[HSE06 ΔSCF on r2SCAN+rVV10 geometries] fluorinated wurtzite ZnO(10-10), with 11.9 F per nm², surface Zn atom (bonded to O and 2 F, and to N of the adsorbate; 0.1 Å below the adsorbate-free surface's top heavy atom) beside intact adsorbed SiMe3(NMe2), coverage 0.75 per nm² (remark: its lab check passed, but had no case like this; the surface is metastable, as it has a lower form; a bond of the surface opens): core-level Zn 2p3/2 binding-energy shift (relative to the substrate's own line) = 0.61 eV